First-principles data

At the v2-sregTM level, TaNb₂AlB₈ (P6/mmm, no. 191) shows an average DOS within approximately ±0.4 eV of the Fermi level of 0.250 states/eV per atom.
According to HSEsol, a neutral Sb vacancy in Cu3SbSe4 (P-43m) (32-atom cell) has an average DOS within approximately ±0.4 eV of the Fermi level of 0.434 states/eV per atom.
According to r2SCAN+rVV10, Lu at the Ta position in WC-type TaN (1 out of 18) has an average DOS within approximately ±0.4 eV of the Fermi level of 0.245 states/eV per atom.
According to r2SCAN, Cd at the In position in SrPtIn (P31m, no. 157) (1 out of 9) has an average DOS within approximately ±0.4 eV of the Fermi level of 0.468 states/eV per atom.
At the MS0 level, fluorite-type AuIn₂ (remark: doubtful) shows an average DOS within approximately ±0.4 eV of the Fermi level of 0.297 states/eV per atom.
At the r2SCAN level, Au at the Mg position (14-fold site) in BaMg₆Al₂ (P4/mmm, no. 123) (with 8.33% gold) shows an average DOS within approximately ±0.4 eV of the Fermi level of 0.420 states/eV per atom.
At the r2SCAN+rVV10 level, PdZn5 (Amm2) shows an average DOS within approximately ±0.4 eV of the Fermi level of 0.244 states/eV per atom.
At the HISS level, Ba at the La position in La₂Pt₃GaSi₄ (C222, no. 21) (1 out of 6) shows an average DOS within approximately ±0.4 eV of the Fermi level of 0.269 states/eV per atom.
According to HSE06, Fe at the Co position in Ru₂CoAl₃ (I4/mmm, no. 139) (with 25% iron) (remark: doubtful) has an average DOS within approximately ±0.4 eV of the Fermi level of 0.260 states/eV per atom.
At the r2SCAN+rVV10 level, a freestanding sheet of TiSnSSe₃ shows an average DOS within approximately ±0.4 eV of the Fermi level of 0.203 states/eV per atom.
At the r2SCAN level, a neutral Cu-on-Ti antisite in TiRhCu (I4mm) (27-atom cell) shows an average DOS within approximately ±0.4 eV of the Fermi level of 0.521 states/eV per atom.
At the HSE06 level, a neutral Ba interstitial in BaMg₆Zn₄ (P6̄m2, no. 187) (supercell size: 33 atoms) shows an average DOS within approximately ±0.4 eV of the Fermi level of 0.337 states/eV per atom.
At the r2SCAN+SOC level, Ga₄Al₄N₇As (Cm, no. 8) shows an average DOS within approximately ±0.4 eV of the Fermi level of 0.032 states/eV per atom.
According to AM05, SrRuSi₃ (I4mm, no. 107) has an average DOS within approximately ±0.4 eV of the Fermi level of 0.504 states/eV per atom.
According to SCAN, Ti3Zr2C2N3 (C2/m) has an average DOS within approximately ±0.4 eV of the Fermi level of 0.316 states/eV per atom.
At the PBEsol level, Ga substituting for Zn in HfCu4Zn4 (I4/mmm) (1 in 12) shows an average DOS within approximately ±0.4 eV of the Fermi level of 0.344 states/eV per atom.
At the LDA level, Si at the Sb position in Pt₅SnSb (P4/mmm, no. 123) (1 out of 4) shows an average DOS within approximately ±0.4 eV of the Fermi level of 0.332 states/eV per atom.
According to PBEsol, Nb at the Pt position (11-fold site) in Pt₂Si (P31m, no. 157) (1 out of 18) has an average DOS within approximately ±0.4 eV of the Fermi level of 0.310 states/eV per atom.
At the HSE06 level, CoNi₂Cu₃Al₆ (Cmmm, no. 65) shows an average DOS within approximately ±0.4 eV of the Fermi level of 0.191 states/eV per atom, a spin polarization around the Fermi energy of -10.79 % and a maximum site-projected spin moment of 1.352 Bohr magnetons.
At the v2-sregTM level, Au at the Ag position in Mg₂La₃Ag (P4/mmm, no. 123) (1 out of 4) shows an average DOS within approximately ±0.4 eV of the Fermi level of 1.058 states/eV per atom.
At the v2-sregTM level, a neutral Zr vacancy in Y5Zr3N8 (R-3m) (32-atom cell) shows an average DOS within approximately ±0.4 eV of the Fermi level of 0.124 states/eV per atom.
According to BEEF-vdW, Pt at the Ag position (site 2 of 3) in Ag₅Cu₄ (C2/m, no. 12) (1 out of 20) has an average DOS within approximately ±0.4 eV of the Fermi level of 0.299 states/eV per atom.
At the mBEEF level, the neutral Pt vacancy (next to 2 Ag and 10 Pt) in Pt₁₃Ag₃ (P6̄m2, no. 187) (supercell size: 48 atoms) shows an average DOS within approximately ±0.4 eV of the Fermi level of 1.030 states/eV per atom.
At the HSE06 level, Sr₄Pd₅Zn₃ (P6̄m2, no. 187) shows an average DOS within approximately ±0.4 eV of the Fermi level of 0.311 states/eV per atom.